DFT results

With r2SCAN+SOC, we obtain for Hf at the Bi position (HfBi) in Y2BiO2 (No. 139) (1 out of 5) an average DOS within approximately ±0.4 eV of the Fermi level of 0.238 states/eV per atom.
Calculations on Pb at the P position (PbP) (site 1 of 5) in BeP2 (No. 15) (1 out of 16) with DFT-HSE06 yield a computed largest energy gap near the Fermi level of 0.372 eV and a computed E_LUMO − E_HOMO of 0.000 eV.
Calculations on Y8P3Te4Se (No. 166) with DFT-PBEsol yield an average DOS within approximately ±0.4 eV of the Fermi level of 0.363 states/eV per atom.
With DFT-PBEsol, we obtain for a (11-20)-oriented surface of RuRhCoAl3 (No. 156) (slab thickness = 4.1 Å) a surface energy γ of 2.52 J/m2.
Calculations on a (10-11)-oriented surface of GeSb2Se2Te2 (No. 166) (slab thickness = 3.5 Å) with DFT-r2SCAN (remark: doubtful) yield an average DOS within approximately ±0.2 eV of the Fermi level of 0.407 states/eV per atom.
Calculations on a (11-20)-oriented surface of BaPdO3 (No. 186) (slab thickness = 5.7 Å) with DFT-PBEsol yield an EA of 3.29 eV.
Calculations on lithium niobate-type ZnGeO3 with MACE-MPA-0 (machine-learned potential) yield a volume of 9.9 A^3/atom.
Calculations on B2 NiMn (No. 221) with PBEsol+DMFT yield a largest long-lived d-shell local moment in the paramagnetic state of 3.640 μ_B and a highest instantaneous on-site magnetic moment of the d electrons of 3.771 μ_B.
Calculations on a (010)-oriented surface of Ta11Nb (No. 65) (slab thickness = 20.9 Å) with optPBE-vdW yield an average DOS within approximately ±0.2 eV of the Fermi level of 1.345 states/eV per atom.
Calculations on Fe3RuP4 (No. 5) with PET-OMat-S (machine-learned potential) yield a volume of 12.2 A^3/atom.
Calculations on a (100)-oriented surface of YCoSb2 (No. 129) (slab thickness = 8.5 Å) with DFT-r2SCAN yield a WF of 4.02 eV.
With r2SCAN+D3(BJ), we obtain for ScBiO3 (Pnma) an enthalpy of formation of -2.59 eV/atom.